Cd3Zn2S2Se3 (space group R3m); Stillinger-Weber (force field); c44: 29.07 GPa; Voigt-Reuss-Hill Poisson ratio ν_VRH: 0.283; longitudinal wave speed c_L in a polycrystal: 4.601 km/s; polycrystalline transverse sound velocity: 2.533 km/s; θ_D^el: 290.1 K
La2IrGe3 (space group Fmmm), Fe substituting for Ir, 1 in 4; PBEsol+DMFT; highest long-lived on-site d-electron moment in the paramagnetic (PM) phase: 2.081 Bohr magnetons; largest instantaneous d-shell magnetic moment: 2.418 Bohr magnetons
SrTaNO2 (space group I4cm), C substituting for N, 1 in 8; LDA; total spin moment per cell: 1 Bohr magnetons; highest spin moment of any atom: 0.495 Bohr magnetons
Sr3SnGe2F18 (space group Immm); WC; CBM effective mass: 0.97 m_e
CeRuSi3 (space group I4mm), (100) surface, 6.2 Å film; r2SCAN+SOC; E_vac − E_F: 4.08 eV
TaFeCo4 (space group F-43m), neutral Ta-site vacancy, 24-atom supercell, elemental reference states; r2SCAN; formation energy E_f: 3.11 eV
Ti2AlC MAX phase, F-for-C substitution, 1-in-8 replacement; r2SCAN; ΔE_sub: -1.19 eV
WAlO4 (space group Cmmm), (100) surface, 9.5 Å film; HSE06 (remark: doubtful: it includes the strain energy of another functional's geometry); surface energy per unit area: 2.68 J/m²